Calculated properties

pristine RuAl (110) facet, surface Ru atom (bonded to 6 Al and 4 Ru, and to F of the adsorbate; level with the adsorbate-free surface's top heavy atom; one of 4 alike) beside reacted NF3 (split into N (on Al and Ru) and 3 × F (on Al and Ru)), coverage 1.00 per nm² by RPBE ΔSCF on r2SCAN+rVV10 geometries (remark: its lab check passed, but had no case like this; other products may be lower) -> Ru 3d5/2 core-level shift with respect to the substrate line -0.19 eV